Calculated properties

[detailed balance with unit sticking on rev-vdW-DF2] TiI4 bound to the Si-terminated (210) face of TiSi (unit cell with b < c < a) (remark: this method missed its lab check on binding energies): base-10 logarithm of the desorption rate constant in s⁻¹ at 200 °C = -14.9, base-10 logarithm of the desorption rate constant in s⁻¹ at 300 °C = -9.3, base-10 logarithm of the desorption rate constant in s⁻¹ at 400 °C = -5.4